DFT results

InGaSeTe (R3m), ultrathin sheet, layer count 2
functional: DFT-LDA
remark: doubtful
electron affinity (EA): 4.94 eV

Pb3CdTe4 (R-3m), (11-20) surface plane, t_film = 4.5 Å
functional: DFT (PBEsol)
electron affinity (EA): 3.79 eV